{"formula": "the aqueous oxidation of the Si-H bond of Si(SiH3)2(OH)-H (a cluster model of silicon) by H2O2", "case": "3 further explicit waters, etchant at 1 mol/L, multistep oxidation", "xc": "r2SCAN-D4/SMD//B3LYP-D4", "remark": "this method missed its lab check; in ωB97M-V/SMD it lies below a neighboring minimum, so is no barrier from that side", "Gibbs free energy of the first transition state (Si-O bond formation and H transfer) relative to the separated reactants at 25 °C [kJ mol⁻¹]": 55.0}